Simulation summary

formula	symmetry	case	method	remark	result
Zr₃Ta₃Al₂C₄	#156	Ge substitutional on Al (Ge_Al) (next to 6 Al, 3 Ta and 3 Zr), 1/6 substitution	r²SCAN	-	lattice constant a 3.211 Å; lattice constant c 19.25 Å; mean distance from the doped site to its 12 nearest neighbours 3.053 Å; change in volume per atom -0.584 %
Hf3TiIr12	P4/mmm	neutral Hf vacancy (site 2 of 2), 32-atom cell, from the pure elements	GGA-PBEsol	-	formation energy 6.3 eV
SnGe6	R-3m	neutral Ge-on-Sn antisite, 42-atom cell, Ge-rich	DFT-LDA	doubtful: it includes the strain energy of another functional's geometry	formation energy 0.3 eV
Ca₃Y₃AgS₈	#166	neutral S-site vacancy (V_S) (6-fold site), 30 atoms per supercell, pure elements as reference	PET-OMat-S (machine-learned potential)	-	formation energy 4.7 eV
CaZrFe₄Si₄	#123	-	GGA-PBEsol	doubtful	largest spin moment on one atom 0.129 μB
PdAl	P213	As substituting for Al, 1 in 16	PET-OMat-S (machine-learned potential)	-	substitution energy 1.4 eV
Mg₅Sc₃	#65	-	DFT-LDA	-	density of states within about 0.4 eV of the Fermi level 0.921 states/eV per atom
ScNi₂Sb	#194	(101̄0)-oriented surface, 7.2-Å-thick slab	r2SCAN+rVV10	-	work function 3.7 eV